Computed values

Compound  Case  Theory  Remark  Result
amorphous InGaZnO4 of low density (5.53 g/cm³)  Zn atom (neighbours O at 1.85, 1.85 and 2.11 Å; H at 1.82 Å; nearest metal Zn at 2.92 Å; 1.82 Å from the defect) at interstitial H (charge 0; as H on metal; nearest metals Zn at 1.8 Å, Zn at 1.8 Å, Zn at 2.8 Å, Ga at 3.1 Å and Ga at 3.1 Å)  LAK on r2SCAN geometries  a learned potential made the glass; the structure isn't a minimum in HSE06; this form is never the stable one in HSE06  atomic s spin population ρ_s in the PAW sphere -0.007 electrons; p-projected spin density integrated over the atomic PAW sphere 0.020 electrons; net spin of d character in the atom's projector augmented-wave sphere 0.050 electrons
gaseous TaH2  name: tantalum dihydride  ωB97M-V//ωB97X-D3(BJ)  a ground state's spin is unsure  spin degeneracy of the electronic ground state 4
AlMe3 adsorbed on α-cristobalite SiO2(101) with 2.4 OSiMe3 and 2.4 OH per nm²  adsorbed without dissociation, 0.61/nm²  r2SCAN+rVV10  not checked against measurements; distant slab atoms move, so it may depend on the cell's size; one of several forms of this termination  adsorption energy relative to ½ Al2Me6 -0.42 eV
Au-for-S substitution in a freestanding 1T-phase HfS₂ monolayer  -  r2SCAN+rVV10 + SOC  a shallow level, mostly set by the cell's size; depends on the cell's size; such values missed their lab check  ε(+1/0) − E_v 1.35 eV; E_c − ε(+1/0) 0.21 eV; vacuum-referenced (+1/0) charge transition level -5.29 eV
amorphous HfO₂ surface with OH at an areal density of 6.7 nm⁻²  Al atom (bonded to 2 C and Cl, and to O of the surface) of intact adsorbed AlMe2Cl, adsorption density 0.84 nm⁻²  PBEsol ΔSCF on r2SCAN+rVV10 geometries  not checked against measurements; one small patch, and a learned potential made the glass  Al 2p3/2 core-electron binding energy shift (ΔCEBE) relative to Al attached to 2 C and Cl in an isolated (CH3)2AlCl molecule -3.02 eV
elementary step CH₂CH₂CH₂C* + * → CHCH₂CH₂C* + H* on Ru(0001)  -  rev-vdW-DF2  not checked against measurements  ΔE of reaction with adsorbates at infinite separation -0.23 eV
the reaction Ti(CH3CH(CH2)CH3)Br3* → TiBr3* + CH3CH(CH2)CH3* on Al-terminated Al3Ti(110)  -  harmonic transition-state theory on rev-vdW-DF2  this method missed its lab check on barriers  decadic logarithm of the forward rate coefficient in s⁻¹ at 200 °C 8.4; decadic logarithm of the forward rate coefficient in s⁻¹ at 300 °C 9.2; decadic logarithm of the forward rate coefficient in s⁻¹ at 400 °C 9.7
Cl-terminated Si(110)  reaction GeH4(g) + Cl* → GeH3* + HCl(g) (exchange with a surface group; the two bonds swap partners) at a surface Si atom, 1.25 nm² supercell  ωB97M-V//r2SCAN+rVV10  not checked against measurements; includes the strain of a crowded layer  adsorption energy before reaction (negative if bound) -0.20 eV; energy of reaction between isolated reactants and isolated products 0.48 eV; energy change from separated reactants to products still adsorbed on the surface 2.78 eV
gas-phase reaction Ir(acac)(CO)2 → Ir(CO)2 + acac  acac: acetylacetonato  a collision-limit estimate on CCSD(T)//PBE0-D3(BJ)  not checked against measurements; spin-orbit coupling is treated only roughly  upper bound on log10(k∞/s⁻¹) at 200 °C -27.9; upper bound on log10(k∞/s⁻¹) at 300 °C -19.4; upper bound on log10(k∞/s⁻¹) at 400 °C -13.5
normal spinel magnesium aluminate  interstitial Cl (Clᵢ)  r2SCAN with HSE06 band edges  a lower state may be missing; not converged with the cell's size; the guest may have taken a host atom's site; such peaks were too low in GaN  PL peak position for radiative hole capture by the -1 charge state 2.28 eV